Computed values

With r²SCAN, we obtain for Cd2Pb4Se5S (C2/m, #12) a crystallographic density Dx of 7.614 g/cm³, a mean nearest-neighbor separation of 2.873 Å, a unit cell dimension a of 7.394 Å, a lattice parameter b of 12.67 Å, a c lattice constant of 7.392 Å and a conventional-cell β of 111.1 deg.
With r²SCAN, we obtain for GaAl2ScN4 (Pmm2, #25) a crystallographic density Dx of 4.020 g/cm³, a mean nearest-neighbor separation of 1.933 Å, a unit cell dimension a of 3.195 Å, a lattice parameter b of 6.406 Å, a c lattice constant of 4.535 Å and a ⟨d⟩ from the Sc site to its 4 NNs of 2.070 Å.
With r²SCAN, we obtain for Hf3Ru2Pd (P4/mmm) a crystallographic density Dx of 13.51 g/cm³, a mean nearest-neighbor separation of 2.805 Å, a unit cell dimension a of 3.208 Å, a c lattice constant of 10.08 Å and a ⟨d⟩ from the Pd site to its 8 NNs of 2.880 Å.
With r²SCAN, we obtain for NiPdSi (P4_2/mmc, #131) a crystallographic density Dx of 7.728 g/cm³, a mean nearest-neighbor separation of 2.382 Å, a unit cell dimension a of 3.803 Å, a c lattice constant of 5.741 Å and a ⟨d⟩ from the Pd site to its 4 NNs of 2.382 Å.